First-principles data

## Y4BSe3 [Cmmm]
DFT-PBEsol results
density of states within about 0.4 eV of the Fermi level: 0.303 states/eV per atom
shear modulus (Hill average): 54.41 GPa
Young's modulus (Hill average): 134.1 GPa
Poisson's ratio (Hill average): 0.232
longitudinal speed of sound in a polycrystal: 5.252 km/s
transverse speed of sound in a polycrystal: 3.103 km/s

## Ti5Se4 [I4/m], Bi substituting for Ti (7-fold site), 20% Bi
DFT-HSE06 results
density of states within about 0.4 eV of the Fermi level: 0.429 states/eV per atom

## TaRh6Pt5 intermetallic [Cmmm]
HSEsol results
density of states within about 0.4 eV of the Fermi level: 0.728 states/eV per atom

## Ti4C3O [Cmmm], neutral vacant carbon site (site 2 of 2), supercell of 32 atoms
DFT-r2SCAN results
density of states within about 0.4 eV of the Fermi level: 0.326 states/eV per atom

## cubic ReO3 [Pm-3m]
DFT (LDA) results
density of states within about 0.4 eV of the Fermi level: 0.234 states/eV per atom

## hafnium tantalum silicide (HfTa3Si2) [Fmm2]
DFT-HSE06 results
density of states within about 0.4 eV of the Fermi level: 0.401 states/eV per atom

## scandium hafnium nitride (ScHfN2) [P6_3/mmc], oxygen substitutional on nitrogen, 1 out of 16
HISS results
density of states within about 0.4 eV of the Fermi level: 0.234 states/eV per atom

## barium scandium bismuth oxide (Ba3ScBi2O9) [P-3m1], indium substitutional on bismuth, 1 out of 4
SCAN results
remark: doubtful: the average over energy may be far from the value at the Fermi level itself, and can even change the other way
density of states within about 0.4 eV of the Fermi level: 0.170 states/eV per atom

## Ca2Pd9Bi intermetallic [P4/mmm], zinc substitutional on palladium (site 1 of 4), 1 out of 18
DFT-HSE06 results
density of states within about 0.4 eV of the Fermi level: 0.317 states/eV per atom

## Ag2Rh2Pt5 [Imm2]
DFT-PBEsol results
density of states within about 0.4 eV of the Fermi level: 1.456 states/eV per atom
shear modulus (Hill average): 78.24 GPa
Young's modulus (Hill average): 211.6 GPa
highest zone-centre vibration of the computed cell: 202.8 cm⁻¹
energy of mixing from Rh4Pt5 and Ag4Pt5 in the I4/mmm structure: 80.66 meV/atom
Poisson's ratio (Hill average): 0.352

## V2CS [R-3m], neutral vacant carbon site, supercell of 28 atoms
DFT-r2SCAN results
density of states within about 0.4 eV of the Fermi level: 0.601 states/eV per atom

## hafnium ruthenium germanide (Hf4Ru7Ge6) [Im-3m], neutral vacant ruthenium site (12-fold site), supercell of 34 atoms
DFT-r2SCAN results
density of states within about 0.4 eV of the Fermi level: 0.516 states/eV per atom

## molybdenum boride (Mo3B2) [P4/mbm], niobium substitutional on molybdenum (12-fold site), 1 out of 18
BEEF-vdW results
density of states within about 0.4 eV of the Fermi level: 0.540 states/eV per atom

## iron copper antimonide (Fe3CuSb12) [R-3]
DFT-r2SCAN results
density of states within about 0.4 eV of the Fermi level: 0.399 states/eV per atom
spin polarisation near the Fermi level: -57.85 %
largest spin moment on one atom: 0.639 μB

## tantalum tin platinum selenide (TaSn2PtSe8) [Pm], neutral vacant selenium site (site 2 of 8), supercell of 36 atoms
HSE06+D3(BJ) results
remark: doubtful: the average over energy may be far from the value at the Fermi level itself, and can even change the other way
density of states within about 0.4 eV of the Fermi level: 0.148 states/eV per atom

## barium magnesium tin antimonide (Ba2Mg4Sn3Sb) [P-4m2], neutral interstitial barium, supercell of 30 atoms
DFT-PBEsol results
density of states within about 0.4 eV of the Fermi level: 0.242 states/eV per atom